Calculated properties

BaPd3Ga4 (P4/mmm)
functional: hybrid DFT (HSE06)
incompressibility: 70 GPa

ScCr2W3 (Cm, monoclinic)
functional: PET-OMat-S (machine-learned potential)
incompressibility: 206 GPa

Y2Mo2Ge2C (C2/m, monoclinic)
functional: MACE-MPA-0 (machine-learned potential)
incompressibility: 106 GPa

Hf3ZrSe8 (R-3m)
functional: r²SCAN+D3(BJ)
incompressibility: 34 GPa